First-principles data

[hybrid DFT (HSE06)] stibnite antimony trisulfide, As-on-S substitution, Wyckoff position 4c, coordinated by 3 Sb at an average distance of 2.72 Å: distance from the As atom to its nearest neighbour, S (charge +5) = 2.24 Å, displacement of the As atom from the lattice site (charge +5) = 2.22 Å, distance from the As atom to its nearest neighbour, Sb (charge -1) = 2.61 Å, displacement of the As atom from the lattice site (charge -1) = 0.19 Å